Calculated properties

According to r2SCAN+rVV10, α-cristobalite SiO2(101) with 4.9 F per nm², after replacing 1.8 O per nm² by 2 F each (1.63 nm² cell) (remark: from a provisional projection) has a mean F-Si ICOHP for added fluorine bonded to 1 Si of -9.11 eV and an average F–Si ICOBI of added F atoms coordinated to 1 Si of 0.67.